Calculated properties

Within PBE, InGaAlN3 (Cm) (-2.4% uniaxial strain along [100]) is found to have a volume of 13 Å³/atom. Within MACE-MPA-0 (machine-learned potential), tetragonal Ni6FeMn (P4/mmm, tetragonal) (+1.2% uniaxial strain along [001]) is found to have a volume of 11 Å³/atom. Within PET-OMat-S (machine-learned potential), monoclinic MoWCr2N4 (Cm, monoclinic) (-2.4% biaxial strain in the (100) plane) is found to have a volume of 9 Å³/atom. orthorhombic LiNa2S3 (Amm2, orthorhombic) was studied in PBEsol+D3(BJ), where its volume equals 19 Å³/atom. orthorhombic YInSb2N4 (Pmm2, orthorhombic) was studied in PBE, where its volume equals 15 Å³/atom. tetragonal Ni2SeO (P4/mmm, tetragonal) was studied in PBEsol, where its volume equals 12 Å³/atom. orthorhombic TiHfMgO5 (Amm2, orthorhombic) (-2% biaxial strain in the (100) plane) was studied in PBEsol, where its volume equals 12 Å³/atom. Within PBE+U, tetragonal Ga10Os3Eu2 (P4/mbm, tetragonal) is found to have a volume of 18 Å³/atom.